DFT results

Fe6CoNi5 (P4/mmm); WC; magnetic moment per atom: 1.7 Bohr magnetons per atom